Simulation summary

With PET-MAD-S 1.6 (machine-learned potential), we obtain for Cs₂AgAuS₂ (P6̄m2, no. 187) (remark: without LO-TO splitting) a highest Γ-point phonon frequency of 206 cm-1.

Calculations on TaTcIrAl (P-43m) with optB88-vdW yield a calculated E_gap of 0.00 eV.

With DFT (PBEsol), we obtain for SnCu₃O₄ (Amm2, no. 38) a near-Fermi-level density of states (DOS, window half-width ≈ 0.4 eV) of 0.577 states/eV per atom and a ΔE relative to the I4̄2m configuration of 11.32 meV atom⁻¹.

With PBEsol+SOC, we obtain for CsUTiTe5 (Pmma) (+2.4% biaxial strain in the (001) plane) a near-Fermi-level density of states (DOS, window half-width ≈ 0.4 eV) of 0.866 states/eV per atom, a largest local magnetic moment (spin contribution) of 1.444 Bohr magnetons and a maximum absolute site-resolved orbital moment m_orb of 2.045 Bohr magnetons.

With MACE-MPA-0+D3(BJ) (machine-learned potential), we obtain for CaY2O4 (Fd-3m) a cell volume per atom of 15.9 Å³ per atom.

With DFT (PBEsol), we obtain for Sc₂Sn (P4/nmm, no. 129) a cell volume per atom of 23.0 Å³ per atom.

Calculations on SrIrIn (Pnma, no. 62) with r2SCAN meta-GGA yield a near-Fermi-level density of states (DOS, window half-width ≈ 0.4 eV) of 0.446 states/eV per atom.

With DFT-LDA, we obtain for CoFCl (P2₁/m, no. 11) (parallel spin configuration) a largest local magnetic moment (spin contribution) of 2.494 Bohr magnetons.

With rev-vdW-DF2, we obtain for HfZr₂S₃Se₃ (R3, no. 146) (-1.5% [112̄0] uniaxial strain, lateral dimensions fixed) a reciprocal of the direction-averaged inverse hole effective mass of 0.277 mₑ, a strain energy of 2.221 meV atom⁻¹ and a σ (uniaxial, tension positive) of -1.916 GPa.

Calculations on Li₂ThBi₂ (P3̄m1, no. 164) (at p = 1 GPa) with HSE12+SOC yield a cell volume per atom of 27.4 Å³ per atom.

With PBEsol+DMFT, we obtain for Ta₃FeCo₇Sn (R3m, no. 160) (at p = 12 GPa) a largest persistent d-electron local moment in the paramagnet of 0.742 Bohr magnetons, a largest instantaneous d-shell moment m_inst of 1.891 Bohr magnetons and a quasiparticle mass enhancement of 1.474.

With DFT (PBEsol), we obtain for Rh₄CuAl₃ (Pmmm, no. 47) (at p = 1.5 GPa) a near-Fermi-level density of states (DOS, window half-width ≈ 0.2 eV) of 0.420 states/eV per atom.